When In4GaP2Sb3 in R3m is calculated with PBEsol, the volume is 29.5 Å³ per atom.